Calculated properties

Zr3Rh2PdAl3 (space group P-62m), (10-10) surface, 18.5 Å film
functional: r²SCAN
E<sub>vac</sub> − E<sub>F</sub>: 3.86 eV

Ti<sub>5</sub>Sc<sub>3</sub>N<sub>8</sub> (space group R-3m, rhombohedral), neutral Ti-on-Sc antisite defect, 32-atom host supercell, chemical potentials taken from the elemental phases
functional: SOGGA11
remark: doubtful: it includes the strain energy of another functional's geometry
defect formation energy: 0.19 eV

Mg2Ge3O8 (space group C2/m)
functional: HSE12s
calculated band gap: 5.80 eV

RuTa<sub>3</sub> (space group Pm-3n, cubic), neutral N interstitial, supercell size: 32 atoms, chemical potential limit: Ta-rich
functional: r²SCAN+SOC
remark: doubtful: it includes the strain energy of another functional's geometry
defect formation energy: 0.03 eV

La<sub>4</sub>SbSe<sub>2</sub>S (space group Imma, orthorhombic), neutral La-site vacancy (next to 2 S, 1 Sb and 3 Se), 32-atom host supercell, chemical potentials taken from the elemental phases
functional: WC
remark: doubtful: it includes the strain energy of another functional's geometry
defect formation energy: 2.87 eV

NiAuSb (space group F-43m, cubic)
functional: GGA-PBEsol
elastic stiffness constant C<sub>44</sub>: 19.49 GPa
ν<sub>VRH</sub>: 0.420
longitudinal wave speed c<sub>L</sub> in a polycrystal: 3.665 km s⁻¹
aggregate shear-wave velocity V<sub>S</sub>: 1.358 km s⁻¹
Debye temperature Θ<sub>D</sub> from the average sound velocity: 175.3 K

Zr<sub>3</sub>Hf<sub>2</sub>C<sub>2</sub>N<sub>3</sub> (space group Cm, monoclinic), neutral N-site vacancy (site 2 of 3), calculated in a cell of 30 atoms
functional: r²SCAN
D(E) averaged from about 0.4 eV below to about 0.4 eV above E<sub>F</sub>: 0.261 states/eV per atom

CsBr (cesium bromide) (space group P6<sub>3</sub>/mmc, hexagonal), (11-20) surface, 12.4 Å thick layer
functional: r²SCAN
conduction band minimum below the vacuum level: 0.98 eV

GeTe (space group R-3m), sheet, 4 layers
functional: r²SCAN+rVV10
D(E) averaged from about 0.2 eV below to about 0.2 eV above E<sub>F</sub>: 0.042 states/eV per atom

monoclinic Cu<sub>2</sub>SiS<sub>3</sub>(010) slab (space group Cc, monoclinic), 16.6 Å thick layer
functional: r²SCAN
conduction band minimum below the vacuum level: 4.58 eV

RhWV<sub>2</sub>(110) slab (space group P4/mmm, tetragonal), 4.3 Å thick layer
functional: GGA-PBEsol
D(E) averaged from about 0.2 eV below to about 0.2 eV above E<sub>F</sub>: 1.052 states/eV per atom

CaAsP (space group Pm, monoclinic)
functional: HSE06
remark: doubtful: it includes the strain energy of another functional's geometry
mixing enthalpy with respect to P21/m CaAs<sub>2</sub> and P21/m CaP<sub>2</sub>: 25.83 meV atom⁻¹